Computed values

ThSi2-type yttrium disilicide (space group I4_1/amd, tetragonal), +3% biaxial strain in the (110) plane; optB88-vdW; mean density of states in a window of roughly ±0.2 eV centred on EF: 0.346 states/eV per atom; energy relative to the unstrained structure: 17.38 meV/atom; avg. in-plane stress (+ = tension): 4.541 GPa
W3VCN (space group Imm2, orthorhombic); DFT (LDA); mean density of states in a window of roughly ±0.2 eV centred on EF: 0.412 states/eV per atom